Simulation summary

formula; symmetry; method; result; expt.
Ta2CaO6; C2/m; HSE06; computed band gap 5.9 eV; Ta2CaO6 (phase not stated): band gap = 4.0 eV
PaNiLiS3; P2_1/m; r2SCAN; formation enthalpy -1.4 eV atom⁻¹; -
CoSi4; P3_121; r2SCAN; "real dielectric function ε_1(633 nm) 24; ε_2 at 633 nm 28"; -
Ni2Pt3O8; C2/m; r2SCAN+U; largest magnetic moment from the spin density integrated over an atomic sphere 1.65 μ_B; -
SrHfTaIr2; I-4m2; r2SCAN; "ħω_p 3.12 eV; Fermi velocity v_F (rms) 3.73 ×10⁵ m/s; product of electrical resistivity ρ and carrier mean free path λ 19.9 ×10⁻¹⁶ Ω m²; lowest Drude plasma frequency 3.03 eV; maximum plasma energy ħω_p 3.29 eV; resistivity × MFP along the best axis 16.1 ×10⁻¹⁶ Ω m²"; -
MoFeSr4O8; C2/m; r2SCAN+U; elastic constant C46 -4.5 GPa; -
Rh4NiNb4; I4/mmm; r2SCAN; "real dielectric function ε_1(633 nm) 8.7; ε_2 at 633 nm 36"; -
RhCoSrGe2; I-4m2; r2SCAN; "zz component of the Sr electric-field-gradient tensor in its principal axis system -4.45 ×10²¹ V/m²; EFG asymmetry parameter η at the Sr site 0.01; absolute value of eQV_zz/h at the strontium nucleus 32.8 MHz; highest zero-field quadrupole resonance frequency of the Sr nuclei 5.47 MHz; zz component of the Co electric-field-gradient tensor in its principal axis system -2.93 ×10²¹ V/m²; EFG asymmetry parameter η at the Co site 0.11"; -
InAu5Sr; I-4m2; r2SCAN; "partial DOS of Sr 4d states at E_F per eV and Sr atom 0.41; partial DOS of Au 5d states at E_F per eV and Au atom 0.058; partial DOS of In 5s states at E_F per eV and In atom 0.075; partial DOS of In 5p states at E_F per eV and In atom 0.32"; -
Mg3RhSn; Cmcm; r2SCAN; total DOS at the Fermi energy calculated with SOC 0.40 per eV per atom; -
Ni4PdAlP; P4/mmm; r2SCAN; "hyperbolic spectral bandwidth Δ(ħω) 0.00 eV; ⟨ε_2^inter⟩ (800–2500 nm) 44"; -
NbKOI4; C2; r2SCAN+rVV10; "ΔE_hull 11 meV atom⁻¹; energy of cohesion 3.67 eV atom⁻¹; mass per unit volume 4.74 g/cm^3; heat of formation with spin-orbit effects included -1.326 eV atom⁻¹"; -
(C3H5ON2)(NO3); Cc; r2SCAN+rVV10; "average QTAIM atomic volume of C 9.2 Å3; average QTAIM atomic volume of H 3.6 Å3; average QTAIM atomic volume of O 15.1 Å3; average QTAIM atomic volume of N 9.4 Å3"; -
NbZr3Te8; R-3m; r2SCAN+rVV10; "real dielectric function ε_1(633 nm) 2.5; ε_2 at 633 nm 5.0"; -
AgBaPoF; P4/nmm; r2SCAN+rVV10; "zz component of the Po electric-field-gradient tensor in its principal axis system 16.9 ×10²¹ V/m²; EFG asymmetry parameter η at the Po site 0.00; zz component of the F electric-field-gradient tensor in its principal axis system -0.66 ×10²¹ V/m²; EFG asymmetry parameter η at the F site 0.00"; -
Mn2La3Sb3O14; R-3m; r2SCAN+U; "elastic constant C11 270 GPa; elastic constant C12 103 GPa; elastic constant C13 111 GPa; elastic constant C33 273 GPa; elastic constant C44 84.1 GPa; elastic constant C14 8.0 GPa"; -
SrPdUO6; P-31c; r2SCAN; electron effective mass m* 7.70 m0; -
Tc(SO4)2; C2/c; r2SCAN+rVV10; "zz component of the Tc electric-field-gradient tensor in its principal axis system 4.46 ×10²¹ V/m²; EFG asymmetry parameter η at the Tc site 0.25; absolute value of eQV_zz/h at the technetium nucleus 13.9 MHz; highest zero-field quadrupole resonance frequency of the Tc nuclei 2.31 MHz; zz component of the S electric-field-gradient tensor in its principal axis system -5.30 ×10²¹ V/m²; EFG asymmetry parameter η at the S site 0.14"; -
CoBiLiF6; P-31c; HSE06; "computed E_g^dir 5.06 eV; computed energy gap including spin-orbit interaction 4.54 eV"; -
Zr2CO; R-3m; r2SCAN; DOS at the Fermi level 0.26 per eV per atom; -
La2YRhO6; P21/c; r2SCAN; "elastic constant C44 61.5 GPa; elastic constant C55 44.7 GPa; elastic constant C66 97.9 GPa; elastic constant C15 -4.9 GPa; elastic constant C25 -0.8 GPa; elastic constant C35 2.2 GPa"; -
Y2CuAu; P21/m; r2SCAN; "Y 4d orbital occupancy per atom 2.1; barycentre of the filled part of the Y 4d band referenced to the Fermi energy -2.10 eV; Cu 3d orbital occupancy per atom 9.7; barycentre of the filled part of the Cu 3d band referenced to the Fermi energy -3.18 eV; Au 5d orbital occupancy per atom 9.5; barycentre of the filled part of the Au 5d band referenced to the Fermi energy -5.40 eV"; -
GaRhTa; P-62m; r2SCAN; compression modulus 219 GPa; -
Hf3Pt2CuZn3; P-62m; r2SCAN; DOS at the Fermi level 0.60 per eV per atom; -